Simulation summary

[LDA] 3R-molybdenum diselenide in R3m, -3% [11-20] uniaxial strain, lateral dimensions fixed: strain energy per atom = 11.59 meV per atom, uniaxial normal stress (compression negative) = -6.587 GPa
[PET-OMat-S (machine-learned potential)] ε-tricobalt nitride, (11-20) biaxial strain, ε = -1.5%: strain energy per atom = 4.328 meV per atom, mean in-plane stress (negative in compression) = -4.918 GPa
[HISS+SOC] TeAsCl in P3m1: computed energy gap = 1.83 eV
[HSE06] AlAu2BSe4 in I-4: computed min. direct gap = 1.298 eV
[PET-OMat-S (machine-learned potential)] Al2PtCo in Pmc21 (remark: without LO-TO splitting): highest optical phonon frequency at Γ = 349 cm-1
[r2SCAN] Mg5CdPt4Au2 in I4/mmm, at 10 GPa: lattice parameter a = 4.200 Å, c = 20.81 Å, calculated density = 12.74 g/cc, mean nearest-neighbour (NN) spacing = 2.689 Å, d_min(Pt–first shell) = 2.653 Å, longest Pt–neighbour distance in the first coordination sphere = 2.970 Å
[PET-OMAD-S (machine-learned potential)] Pb3S2Br2 in C2/m: bulk modulus B_0 = 16 GPa
[r2SCAN+D3(BJ)] PtSnTiS6 in R3, (0001) biaxial strain, ε = +2.4%: mean atomic volume = 21.2 Å3/atom